Computed values

- amorphous SiO2 with 4.1 OH per nm², reaction C8H11O3Si* + H* → C8H12O3Si at a full inhibitor layer of trimethoxy(phenyl)silane (bound by SiPh(OMe)3 + H* → SiC8H11O2* + CH4O; 2.1 per nm²), 1.45 nm² cell: transition-state theory on ωB97M-V//r2SCAN+rVV10 (remark: r2SCAN+rVV10 missed its lab check on layers' densities and losses; one patch of a glass that a learned potential made; the reference surface relaxed to a lower form; the slab has a lower form; with estimated vibrations) log10 of the site-normalized net reaction rate in s⁻¹ at 150 °C, with competing channels neglected -15.3, log10 of the site-normalized net reaction rate in s⁻¹ at 250 °C, with competing channels neglected -8.7, log10 of the site-normalized net reaction rate in s⁻¹ at 350 °C, with competing channels neglected -4.3, log10 of the site-normalized net reaction rate in s⁻¹ at 450 °C, with competing channels neglected -1.1
- a-Si3N4 surface bearing 4.3 NH2 groups and 4.3 NH groups per nm², reaction [C6H5S]* + HfCl4 → Cl* + [C6H5S]HfCl3 at a full inhibitor layer of benzenethiol (bound by PhSH + NH2* → C6H5S* + NH3; 3.4 per nm²), less one molecule per cell,, A = 1.16 nm², P = 10 Pa: transition-state theory on rev-vdW-DF2//r2SCAN+rVV10 (remark: not checked against measurements; an unconfirmed saddle; its edge-sharing tetrahedra may be unusually reactive; one patch of a glass that a learned potential made; the slab has a lower form; with estimated vibrations) log10 of the site-normalized net reaction rate in s⁻¹ at 150 °C, with competing channels neglected -9.6, log10 of the site-normalized net reaction rate in s⁻¹ at 250 °C, with competing channels neglected -8.0, log10 of the site-normalized net reaction rate in s⁻¹ at 350 °C, with competing channels neglected -7.0